DFT results

When MoI2 (Cmce) is calculated with PBE+D3, the ΔEf is -0.31 eV/atom. In the lab, MoI2 (Cmce) shows a formation enthalpy of -105 kJ/mol.
We ran OFR2 on Pd2ZrGa (Fm-3m) and found that its ΔEf is -0.73 eV/atom.
When vacancy-ordered double perovskite Rb2TeBr6 (Fm-3m) is calculated with r2SCAN, the ΔEf is -1.19 eV/atom.
We ran PET-OMATPES (a learned potential that was trained on r²SCAN), at its own relaxed structure and not DFT's on ReCl3 (R-3m) and found that its ΔEf is -0.86 eV/atom. In experiments on ReCl3 (R-3m), the formation enthalpy is -264 kJ/mol, or -0.684 eV/atom (298 K).
When wolframite-type MnWO4 is calculated with r²SCAN+rVV10, the ΔEf is -2.34 eV/atom. Measurements on it find a formation enthalpy of -1305 kJ/mol (monoclinic, 298 K).
When Hg3AsS4Cl (P63mc) is calculated with r²SCAN0, the ΔEf is -0.37 eV/atom.
We ran SCAN on Sc2Al (P63/mmc) and found that its ΔEf is -0.37 eV/atom.
When Cs2AgBiBr6 (Fm-3m) is calculated with HSEsol, the ΔEf is -1.24 eV/atom.
When Tl3AsSe3 (R3m) is calculated with LDA, the ΔEf is -0.24 eV/atom.
We ran r²SCANh on B20 CoSi and found that its ΔEf is -0.37 eV/atom. In experiments on it, the formation enthalpy is -100 kJ/mol, or -0.52 eV/atom (298 K).
We ran BEEF-vdW on C14 ScMn2 (P63/mmc) and found that its ΔEf is -0.15 eV/atom.
When GdAg2 (I4/mmm) is calculated with r²SCAN+D4, the ΔEf is -0.24 eV/atom.